formula  symmetry  system  theory  remark  result
Y4C2Te  P21/m, No. 11  Se-for-Te substitution, 1 in 4  LDA  -  N(E) within ~0.4 eV of E_F 0.527 states/eV per atom
Sr-Mg-Zn compound Sr5Mg4Zn  P4/mmm, No. 123  -  r2SCAN  -  N(E) within ~0.4 eV of E_F 0.817 states/eV per atom
W-Mo compound W3Mo4  I4/mmm, No. 139  neutral W vacancy (next to 4 Mo and 4 W), 35-atom cell  HSE06  -  N(E) within ~0.4 eV of E_F 0.431 states/eV per atom
Ge3SiC  Cm, No. 8  Al-for-Si substitution (next to 1 C), 16.7% Al  HSE06  -  N(E) within ~0.4 eV of E_F 0.057 states/eV per atom
calcium lanthanum chromium oxide (CaLa2CrO6)  R-3, No. 148  Cl-for-O substitution, 1 in 18  PBEsol  -  N(E) within ~0.4 eV of E_F 0.329 states/eV per atom; spin polarization P close to the Fermi level 100 %; total spin moment m_s of the cell 7 Bohr magnetons; maximum atom-resolved spin moment 2.042 Bohr magnetons
Hf-Pd-In compound HfPd12In3  P4/mmm, No. 123  Ag-for-Pd substitution (site 2 of 5), 1 in 24  r2SCAN  -  N(E) within ~0.4 eV of E_F 0.525 states/eV per atom
vanadium niobium tantalum carbide (V2NbTa2C5)  R-3m, No. 166  -  HSE06  doubtful: the cells may differ in a second way, such as a distortion that only some of them made, so their differences needn't come from the stated change  N(E) within ~0.4 eV of E_F 0.306 states/eV per atom
Y-Cu-Al compound Y2CuAl3  P3m1, No. 156  -  MS-PBEl  -  N(E) within ~0.4 eV of E_F 0.463 states/eV per atom
Fe-Co-Pt compound Fe13Co2Pt  P4/mmm, No. 123  Ni-for-Fe substitution (site 4 of 4), 3.85% Ni  PBEsol  -  N(E) within ~0.4 eV of E_F 0.815 states/eV per atom; spin polarization P close to the Fermi level -13.74 %; total spin moment m_s of the cell 72.29 Bohr magnetons; maximum atom-resolved spin moment 2.667 Bohr magnetons
Zr6FeAs2  P31m  -  PBEsol  -  N(E) within ~0.4 eV of E_F 0.890 states/eV per atom
In6GaTe4Se3  Cm, No. 8  -  PBEsol  -  N(E) within ~0.4 eV of E_F 0.425 states/eV per atom
niobium molybdenum nitride (Nb5MoN6)  P-31m, No. 162  -  v2-sregTM  -  N(E) within ~0.4 eV of E_F 0.350 states/eV per atom
Ta-Nb-W compound TaNb2W5  I4/mmm, No. 139  -  HSE12  -  N(E) within ~0.4 eV of E_F 0.446 states/eV per atom
TaFe2Sn  Fm-3m  -  r2SCAN+rVV10  not the ground state  N(E) within ~0.4 eV of E_F 0.902 states/eV per atom; spin polarization P close to the Fermi level -58.62 %; maximum atom-resolved spin moment 2.074 Bohr magnetons
Ti2V5W5  P3m1  Ta substituting for V (next to 2 Ti, 3 V and 9 W), 1 in 15  HSE06  -  N(E) within ~0.4 eV of E_F 0.882 states/eV per atom
Ti-Rh compound Ti2Rh  I4/mmm, No. 139  Ru-for-Rh substitution, 1 in 9  r2SCAN+SOC  -  N(E) within ~0.4 eV of E_F 0.594 states/eV per atom